Simulation summary

formula	space group	case	theory	work function [eV]
copper manganese sulfide CuMnS₂	#62	(015) face	r2SCAN meta-GGA	5.5